DFT results

According to r2SCAN+D3(BJ), ordered WTe0.75S1.25 [No. 6] has a mean separation ⟨d⟩ between tellurium and its 3 closest neighbors of 2.782 Å and a mean separation ⟨d⟩ between sulfur and its 3 closest neighbors of 2.435 Å. According to HSE06+D3, In2Te2S3 [C2/m] has a mean separation ⟨d⟩ between tellurium and its 3 closest neighbors of 2.719 Å and a mean separation ⟨d⟩ between sulfur and its 3 closest neighbors of 2.595 Å. At the r2SCAN+rVV10 level, Bi2PbTeSe3 [No. 10] shows a mean separation ⟨d⟩ between tellurium and its 3 closest neighbors of 3.042 Å and a mean separation ⟨d⟩ between selenium and its 3 closest neighbors of 2.992 Å. According to HSE06+D3, GaAl5In2Te3SeS4 [No. 8] has a mean separation ⟨d⟩ between tellurium and its 3 closest neighbors of 2.655 Å and a mean separation ⟨d⟩ between selenium and its 3 closest neighbors of 2.591 Å. At the HSE06+D3 level, ordered Bi2Te0.5S2.5 [No. 31] shows a mean separation ⟨d⟩ between tellurium and its 3 closest neighbors of 3.083 Å. According to r2SCAN+D3(BJ), WTa2Te3S3 [No. 8] has a mean separation ⟨d⟩ between tellurium and its 3 closest neighbors of 2.797 Å and a mean separation ⟨d⟩ between sulfur and its 3 closest neighbors of 2.458 Å. At the r2SCAN+D3(BJ) level, In4Sc2Te3S5 [No. 6] shows a mean separation ⟨d⟩ between tellurium and its 3 closest neighbors of 2.866 Å and a mean separation ⟨d⟩ between sulfur and its 3 closest neighbors of 2.559 Å. At the rVV10 level, TiCr2Te2S4 [Cm] shows a mean separation ⟨d⟩ between tellurium and its 3 closest neighbors of 2.814 Å and a mean separation ⟨d⟩ between sulfur and its 3 closest neighbors of 2.379 Å.